compound, space group, system, theory, result
monoclinic Cd2CaK2Te4, #12, -, r2SCAN, lowest optical phonon frequency at Γ (imaginary shown as negative) 41.38 cm⁻¹; average high-frequency dielectric constant 5.432; long-wavelength index of refraction (isotropic average) 2.331
cubic SnCaF6, #225, -, PBEsol, lowest optical phonon frequency at Γ (imaginary shown as negative) -28.49 cm⁻¹; average high-frequency dielectric constant 1.912; long-wavelength index of refraction (isotropic average) 1.383; optical anisotropy Δn (ne − no) 0.000
trigonal SnIn2Rh2, #164, "ε_biax = +3% in the (0001) plane, all other strains zero", HSE06, lowest optical phonon frequency at Γ (imaginary shown as negative) 92.13 cm⁻¹
tetragonal OI2, #141, -, HSE06+D3(BJ), lowest optical phonon frequency at Γ (imaginary shown as negative) -60.15 cm⁻¹